DFT results

Task: estimate the PBE result for the yttrium indium nitride YInN₂ (space group P3̄m1, trigonal).
Answer: computed lowest direct band-gap energy E_dir 1.041 eV